Simulation summary

| Crystal | System | Theory | Remark | Energy change on reactive adsorption of the gas-phase molecule (negative if exothermic) [eV] |
|---|---|---|---|---|
| atomic F adsorbed on Ge(110), with one H on each top Ge atom | coverage 0.74 per nm², reacted: HF (with H from the surface, unbound) | r2SCAN+rVV10 | not checked against measurements; other products may be lower | -3.05 |
| Si(100)-(2×1) with one H on each dimer atom and adsorbed SnCl4 | coverage 0.85 per nm², reacted: split into SnCl3 (on Si) and Cl (on Si), 1 Sn-Cl bond opened | ωB97M-V//r2SCAN+rVV10 | not checked against measurements; other products may be lower | -1.31 |
| SiH4 adsorbed on bare Ir(111) | coverage 0.98 per nm², reacted: split into SiH (on Ir) and 3 × H (on Ir), 3 Si-H bonds opened | r2SCAN+rVV10 in VASP | this method missed its lab check | -3.63 |
| AlMeCl2 adsorbed on bare CoSi2(111), ending in a Si-Co-Si trilayer | coverage 0.91 per nm², reacted: split into AlCl2 (on Co) and CH3 (on Si), 1 Al-C bond opened | r2SCAN+rVV10 | not checked against measurements; counts from the monomer, though the vapour can be largely dimers; other products may be lower | -2.15 |
| SiH2Cl2 adsorbed on the hydroxylated (10-10) surface of wurtzite ZnO carrying 3.0 terminal OH, 3.0 bridging OH and 3.0 H2O per nm² | coverage 0.75 per nm², reacted: split into SiOH3Cl (with OH from the surface, unbound) and Cl (on Zn), 1 Si-Cl bond opened | RPBE-D3//r2SCAN+rVV10 | not checked against measurements; other products may be lower | -1.40 |
| H2S adsorbed on the clean C54 TiSi2(001) surface | coverage 0.64 per nm², reacted: split into SH (on Si and Ti) and H (on Si and Ti), 1 S-H bond opened | optB88-vdW | not checked against measurements; the thin slab distorts; the surface is metastable, as it has a lower form; other products may be lower | -1.76 |
| SiMeCl3 adsorbed on bare Co(0001) | coverage 1.19 per nm², reacted: split into SiCH3Cl (on Co) and 2 × Cl (on Co), 2 Si-Cl bonds opened | rev-vdW-DF2 | the same calculation in r2SCAN+rVV10 missed its lab check; other products may be lower | -2.27 |
| AlMe2(OiPr) adsorbed on bare Mo(110) | coverage 0.89 per nm², reacted: split into AlC4H10O (on Mo) and CH3 (on Mo), 1 Al-C bond opened | vdW-DF2 | the same calculation in r2SCAN+rVV10 missed its lab check; counts from the monomer, though the vapour can be largely dimers; other products may be lower | -1.67 |
| SiH4 adsorbed on dried amorphous SiO2, with strained, exposed Si and 1.4 free OH per nm² | coverage 0.69 per nm², reacted: split into SiH3 (on O) and H (on Si), 1 Si-H bond opened | RPBE-D3//r2SCAN+rVV10 | the same calculation in r2SCAN+rVV10 missed its lab check; one small patch, and a learned potential made the glass; the surface is metastable, as it has a lower form; other products may be lower | -1.40 |
| CF2 on amorphous Al2O3 bearing 7.2 nm⁻² F | coverage 0.90 per nm², reacted: split into CF (on Al and O) and F (on Al), 1 C-F bond opened | r2SCAN+rVV10 | not checked against measurements; one small patch, and a learned potential made the glass; the surface is metastable, as it has a lower form; other products may be lower | -3.10 |
| HF on an initially clean TiO2(001) surface, anatase polymorph | coverage 0.78 per nm², reacted: split into F (on Ti) and H (on O), 1 F-H bond opened | HSE06-D3//r2SCAN+rVV10 | not checked against measurements; the real surface's reconstruction is left out | -2.69 |
| SbI3 on an otherwise clean Cu(111) surface | coverage 1.14 per nm², reacted: split into Sb (on Cu) and 3 × I (on Cu), 3 I-Sb bonds opened | r2SCAN+rVV10 | this method missed its lab check | -5.31 |